Computed values

Q: What does ωB97M-V//ωB97X-D3(BJ) give for the gas-phase dissociation BMe2(PH3)⁺ → BMe(PH3) + CH3⁺ (remark: not checked against measurements; a ground state's spin is unsure)?
A: The 0 K dissociation energy is 8.26 eV.